DFT results

Task: estimate the GW (G0W0@PBE) result for lithium scandium tetrafluoride (space group R-3m, no. 166) (+4.5% shear deformation between [0001] and [1-100]).
Answer: calculated minimum direct band gap 10.24 eV

Task: estimate the SCAN result for rock-salt ZnO (space group Fm-3m) (remark: doubtful: it includes the strain energy of another functional's geometry).
Answer: ΔHf -1.54 eV/atom
As measured, ZnO (P63mc) has a formation enthalpy of -83.17 kcal/mol (powder, 298 K, inactive, BET 0.5 m2/g).